crystal, space group, system, method, result
rhombohedral ordered PbZr0.6Ti0.4O3, R3m, -1.2% biaxial strain parallel to (0001), PBE, lattice parameter along the a axis 5.742 Å; cell parameter along the c axis 36.62 Å; crystal density 7.839 g cm⁻³; average nearest-neighbor distance 2.073 Å; minimum distance from O to its nearest neighbors 1.874 Å; longest O bond length in the first coordination shell 2.470 Å
monoclinic LaYTa2O8, P2, uniaxial strain ∥ [010]: +1%, PBE, V/N 13 A^3/atom